Calculated properties

Compound, Symmetry, System, Method, Remark, Result
tetragonal Au3CuTa4Zr4, #107, -, EAM (force field), doubtful: it relaxed to a cell whose proportions differ from the given one's by over 8%, lowest ω_opt(Γ) (< 0 if imaginary) 46.38 cm⁻¹
monoclinic MgCaSi2Ge, #6, -, r2SCAN, -, volume per atom 23 Å³ per atom
Nb6PtAu, Pm-3, -, PBEsol, -, "electronic density of states near the Fermi level (within about 0.4 eV) 1.081 states/eV per atom; polycrystalline shear modulus in the Voigt-Reuss-Hill approximation 83.17 GPa; Young's modulus (Voigt–Reuss–Hill average) 220.9 GPa; highest zone-center phonon frequency of the computed cell 261.2 cm⁻¹; E_mix (ref. Nb3Pt and Nb3Au, both Pm-3n) -3.423 meV per atom; VRH Poisson's ratio 0.328"
L10 IrMn, P4/mmm, +3.6% shear strain between [110] and [001], rSCAN, -, magnetic moment 0.0 μB per atom
rhombohedral SnPt2La, #166, -, vdW-DF2, -, volume per atom 25 Å³ per atom
rhombohedral SnSrTe2, #166, -, mBEEF, -, mh* (harmonic average over directions) 0.371 m_e
tetragonal CuAgMg4, #97, -, PBEsol, -, theoretical energy band gap 0.0 eV
rhombohedral Pb4SSe2Te, #160, -, r2SCAN, -, volume per atom 30 Å³ per atom